Li2PbGeS4 (I-42m, No. 121) by an optimally tuned hybrid (PBE-based, with a spin-orbit correction) -> min. direct gap minus Eg (optimally tuned hybrid DFT) 0.05 eV
α-Li2O by an optimally tuned hybrid (PBE-based) -> min. direct gap minus Eg (optimally tuned hybrid DFT) 0.56 eV, optimally tuned short-range exact-exchange fraction 34.9 %, Wannier spread Ω of the orbital used for tuning 0.92 Å²
Cu2Ga2SeS3 (C2, No. 5) by an optimally tuned hybrid (PBE-based, with a spin-orbit correction) -> min. direct gap minus Eg (optimally tuned hybrid DFT) 0.00 eV
cation-ordered wurtzite Zn3WN4 by an optimally tuned hybrid (PBE-based, with a spin-orbit correction) -> min. direct gap minus Eg (optimally tuned hybrid DFT) 0.22 eV